According to hybrid DFT (HSE06), BaPdPb3 (I4mm) has a frequency of the lowest Γ-point optical mode (negative values denote imaginary frequencies) of 44.17 cm⁻¹.
According to MACE-MPA-0 (machine-learned potential), ordered Cd<sub>0.5</sub>Hg<sub>0.25</sub>Zn<sub>0.25</sub>S (Pm) has a frequency of the lowest Γ-point optical mode (negative values denote imaginary frequencies) of 23.93 cm⁻¹.
At the PET-OMat-S (machine-learned potential) level, MnGe<sub>2</sub>SeTe<sub>2</sub> (I4/mmm) (remark: not the ground state) shows a frequency of the lowest Γ-point optical mode (negative values denote imaginary frequencies) of -82.16 cm⁻¹.
According to DFT-PBEsol, CaNiSi2 (Cmcm) has a frequency of the lowest Γ-point optical mode (negative values denote imaginary frequencies) of 120.7 cm⁻¹.
At the SevenNet-l3i5 (machine-learned potential) level, Hf2VCr2N5 (R3m) shows a frequency of the lowest Γ-point optical mode (negative values denote imaginary frequencies) of 53.49 cm⁻¹.
According to HSE12s, ordered CuAl<sub>0.5</sub>Ga<sub>0.5</sub>O<sub>2</sub> (R-3m) has a frequency of the lowest Γ-point optical mode (negative values denote imaginary frequencies) of 58.29 cm⁻¹.
At the PET-MAD-S 1.6 (machine-learned potential) level, intermetallic MgIr<sub>2</sub>Pb<sub>2</sub> (Pmmn) shows a frequency of the lowest Γ-point optical mode (negative values denote imaginary frequencies) of 49.19 cm⁻¹.
At the DFT-PBEsol level, vanadium molybdenum germanide (V<sub>4</sub>MoGe<sub>3</sub>) (I4/mcm) shows a frequency of the lowest Γ-point optical mode (negative values denote imaginary frequencies) of 97.99 cm⁻¹.
According to PET-OMat-S (machine-learned potential), intermetallic CrPt<sub>6</sub>Cu (Fm-3m) has a frequency of the lowest Γ-point optical mode (negative values denote imaginary frequencies) of 64.49 cm⁻¹.
At the DFT-PBEsol level, anatase-type tin dioxide (I4<sub>1</sub>/amd) (constrained to the ZrO<sub>2</sub> lattice) shows a frequency of the lowest Γ-point optical mode (negative values denote imaginary frequencies) of 141.8 cm⁻¹, a mean clamped-ion dielectric constant of 4.420 and a directionally averaged long-wavelength refractive index of 2.102. Measurements on unstrained SnO2 (rutile, P42/mnm) find an electronic permittivity of 3.92 (low temperature) and a refractive index of 2.006.
According to EAM (force field), intermetallic Mo<sub>4</sub>Au (Fmmm) has a frequency of the lowest Γ-point optical mode (negative values denote imaginary frequencies) of 40.04 cm⁻¹.
According to DFT-PBEsol, intermetallic Mn<sub>2</sub>RuGa (P4/mmm) (remark: not the ground state) has a frequency of the lowest Γ-point optical mode (negative values denote imaginary frequencies) of 114.0 cm⁻¹.
At the HSE12s level, intermetallic LuPt<sub>2</sub>Al (Fm-3m) shows a frequency of the lowest Γ-point optical mode (negative values denote imaginary frequencies) of 56.83 cm⁻¹.
At the DFT-PBEsol level, radium bismuth oxide (RaBi<sub>2</sub>O<sub>6</sub>) (P-31m) shows a frequency of the lowest Γ-point optical mode (negative values denote imaginary frequencies) of 70.10 cm⁻¹, a mean clamped-ion dielectric constant of 4.399 and a directionally averaged long-wavelength refractive index of 2.097.
According to PET-OMat-S (machine-learned potential), Cs3Cl2Br (P-6m2) has a frequency of the lowest Γ-point optical mode (negative values denote imaginary frequencies) of 27.94 cm⁻¹.
At the r2SCAN+D3(BJ) level, C<sub>9</sub>H<sub>5</sub>N (P-1) (pressure: 1.5 GPa) shows a frequency of the lowest Γ-point optical mode (negative values denote imaginary frequencies) of 37.92 cm⁻¹.
At the DFT-PBEsol level, CaCu2AsSb (P3m1) shows a frequency of the lowest Γ-point optical mode (negative values denote imaginary frequencies) of 71.77 cm⁻¹.
According to PET-MAD-S 1.6 (machine-learned potential), intermetallic Pd<sub>6</sub>AuAg (P4/mmm) has a frequency of the lowest Γ-point optical mode (negative values denote imaginary frequencies) of 85.19 cm⁻¹.
According to MACE-MPA-0+D3(BJ) (machine-learned potential), ordered Mg<sub>0.5</sub>Zn<sub>0.5</sub>S<sub>0.75</sub>Te<sub>0.25</sub> (R3m) has a frequency of the lowest Γ-point optical mode (negative values denote imaginary frequencies) of 24.07 cm⁻¹.
According to optB88-vdW, LiNbOsSn (F-43m) has a frequency of the lowest Γ-point optical mode (negative values denote imaginary frequencies) of 166.7 cm⁻¹.
At the SevenNet-0 (machine-learned potential) level, intermetallic Ta<sub>2</sub>W<sub>5</sub> (C2/m) shows a frequency of the lowest Γ-point optical mode (negative values denote imaginary frequencies) of 77.16 cm⁻¹.
According to DFT-PBEsol, AgF<sub>2</sub>H (R-3m) (pressure: 4 GPa) has a frequency of the lowest Γ-point optical mode (negative values denote imaginary frequencies) of 69.18 cm⁻¹, a mean clamped-ion dielectric constant of 3.325 and a directionally averaged long-wavelength refractive index of 1.824.
At the PET-OMat-S (machine-learned potential) level, intermetallic MnAuCu (I4mm) shows a frequency of the lowest Γ-point optical mode (negative values denote imaginary frequencies) of 141.9 cm⁻¹.
According to DFT-PBEsol, CaLa2IrO6 (R-3) has a frequency of the lowest Γ-point optical mode (negative values denote imaginary frequencies) of 102.9 cm⁻¹.
At the SevenNet-l3i5 (machine-learned potential) level, Ga<sub>6</sub>InSb<sub>3</sub>As<sub>4</sub> (R3m) shows a frequency of the lowest Γ-point optical mode (negative values denote imaginary frequencies) of 23.15 cm⁻¹.
At the PET-OMat-S (machine-learned potential) level, platinum boride (Pt<sub>3</sub>B<sub>2</sub>) (Imma) shows a frequency of the lowest Γ-point optical mode (negative values denote imaginary frequencies) of -47.09 cm⁻¹.
According to SevenNet-l3i5 (machine-learned potential), ordered Mg<sub>0.5</sub>Cd<sub>0.5</sub>O (P4/nmm) has a frequency of the lowest Γ-point optical mode (negative values denote imaginary frequencies) of 75.64 cm⁻¹.
At the SevenNet-l3i5+D3(BJ) (machine-learned potential) level, C<sub>8</sub>H<sub>20</sub>AsLiO<sub>4</sub> (C2/c) (pressure: 3 GPa) shows a frequency of the lowest Γ-point optical mode (negative values denote imaginary frequencies) of 52.79 cm⁻¹.
At the EAM (force field) level, intermetallic CoAu<sub>2</sub>Al<sub>2</sub> (I4/mmm) shows a frequency of the lowest Γ-point optical mode (negative values denote imaginary frequencies) of 59.44 cm⁻¹.
According to DFT (r2SCAN), neptunium triiodide (NpI<sub>3</sub>) (P6<sub>3</sub>/m) (remark: not the ground state; doubtful) has a frequency of the lowest Γ-point optical mode (negative values denote imaginary frequencies) of 44.54 cm⁻¹.
At the DFT-PBEsol level, V3Mn4Ga (Pmmm) shows a frequency of the lowest Γ-point optical mode (negative values denote imaginary frequencies) of 139.1 cm⁻¹.
According to PET-OMat-S (machine-learned potential), indium tin arsenide (InSnAs) (I4mm) has a frequency of the lowest Γ-point optical mode (negative values denote imaginary frequencies) of 26.51 cm⁻¹.